First-principles data

non-crystalline In–Ga–Zn oxide with [In]:[Ga]:[Zn] = 1:3:6, In atom (bonded to 4 O; to 5 O without the defect; 2.66 Å from the defect) at an O vacancy holding one H (charge +1; as H on metal; the missing O was bonded to 1 In, 1 Ga and 1 Zn; nearest metals Ga at 2.0 Å, Zn at 2.3 Å, In at 2.7 Å, Zn at 3.3 Å and Zn at 3.5 Å) by DFT-r2SCAN (remark: not checked against measurements; a learned potential made the glass; includes a lasting rearrangement of the glass; without the cell's charged background, about 0.2 eV higher per unit of positive charge; with the core hole its sign may differ) => initial-state chemical shift of the In 1s binding energy from its mean in the defect-free film 0.41 eV, initial-state In 1s core-level binding energy shift relative to the same atom in the defect-free structure 0.50 eV